Simulation summary

ZrGeO4 in I41/amd, (110) surface, 11.9 Å film
functional: r2SCAN+rVV10
calculated smallest direct gap: 4.348 eV

hexagonal diamond Si in P63/mmc, (10-11) surface, 10.3 Å film, hydrogen-capped
functional: r2SCAN
calculated smallest direct gap: 1.385 eV
measured: bulk Si (phase not stated): smallest direct gap = 3.4 eV (4.2 K, at the Γ point)